DFT results

IrTaTi$_4$ (P4/mmm)
functional: r2SCAN meta-GGA
bulk modulus: 158 GPa

K$_6$OTe$_2$ (P$\bar{3}$m1)
functional: r2SCAN+rVV10
bulk modulus: 20 GPa

RuMnBaP$_2$ (P4/nmm)
functional: r2SCAN meta-GGA
bulk modulus: 75 GPa

FeMnB$_2$ (Pmc2$_1$)
functional: r2SCAN meta-GGA
bulk modulus: 192 GPa

rhombohedral DyNdTe2 (No. 160)
functional: r2SCAN+rVV10
bulk modulus: 67 GPa

PtBaAs$_2$ (Cmcm)
functional: r2SCAN meta-GGA
bulk modulus: 79 GPa

Pb$_3$Zr$_5$Te (P6$_3$/mcm)
functional: r2SCAN meta-GGA
bulk modulus: 102 GPa

KBiP2S6 (P21)
functional: r2SCAN meta-GGA
bulk modulus: 16 GPa

ZnPdSr$_2$ (Amm2)
functional: r2SCAN meta-GGA
bulk modulus: 31 GPa

Hf2RuOs (Fm-3m)
functional: r2SCAN meta-GGA
bulk modulus: 221 GPa

TiNa$_2$TeO$_6$ (R3)
functional: r2SCAN+rVV10
bulk modulus: 93 GPa

BiSbS$_3$ (Pnma)
functional: r2SCAN+D4
bulk modulus: 32 GPa

RuNb$_2$Ta$_2$ (R$\bar{3}$m)
functional: r2SCAN meta-GGA
bulk modulus: 221 GPa

LiPa3O8 (Pm-3m)
functional: r2SCAN meta-GGA
bulk modulus: 195 GPa

Ca$_3$PdV$_4$P$_8$O$_{32}$ (C2/m)
functional: r2SCAN+U
bulk modulus: 87 GPa

ThLa$_4$N$_5$ (I4/m)
functional: r2SCAN meta-GGA
bulk modulus: 139 GPa

K4CoMo3O12 (P-1)
functional: r2SCAN+U
bulk modulus: 28 GPa

TaTi$_7$C$_8$ (Fm$\bar{3}$m)
functional: r2SCAN meta-GGA
bulk modulus: 274 GPa

Ti$_2$Ge (I4/mmm)
functional: r2SCAN+rVV10
bulk modulus: 133 GPa

Cu$_2$Li (Fd$\bar{3}$m)
functional: r2SCAN+rVV10
bulk modulus: 88 GPa

GaCa (R$\bar{3}$m)
functional: r2SCAN meta-GGA
bulk modulus: 31 GPa

Ho2ZnSb4 (P-4m2)
functional: r2SCAN+rVV10
bulk modulus: 68 GPa

MoSn$_8$Pb$_7$Te$_{16}$ (Fmm2)
functional: r2SCAN+rVV10
bulk modulus: 39 GPa

MnBe7Sn8Sb16 (I-4)
functional: r2SCAN meta-GGA
bulk modulus: 50 GPa